rutile TiO₂ with 2 Al_Ti and 1 V_O per 8-f.u. cell, lowest-energy configuration found, (001) film under +1% biaxial strain, space group Cm, ideal rutile axes with a ≤ b; PBEsol on r2SCAN+rVV10 geometries (remark: not checked against measurements); mean Born effective charge Z*_aa of Al 3.44 e; average Al Born charge Z* parallel to b 3.44 e; mean Al Born charge Z* parallel to the c axis 3.52 e; mean Born effective charge Z*_aa of Ti 5.09 e; average Ti Born charge Z* parallel to b 5.09 e; mean Ti Born charge Z* parallel to the c axis 6.37 e
rutile-type TiO₂ with 1 Al on the Ti sublattice and 1 F on the O sublattice per 8-formula-unit cell, (101) film strained to lattice-match SnO₂, minimum-energy configuration among those sampled, P1 space group, ideal rutile coordinate system; PBEsol on r2SCAN+rVV10 geometries (remark: not checked against measurements; for one orientation of the dopants); mean Born effective charge Z*_aa of Al 3.51 e; average Al Born charge Z* parallel to b 3.51 e; mean Al Born charge Z* parallel to the c axis 3.92 e; mean Born effective charge Z*_aa of Ti 5.17 e; average Ti Born charge Z* parallel to b 5.16 e; mean Ti Born charge Z* parallel to the c axis 6.70 e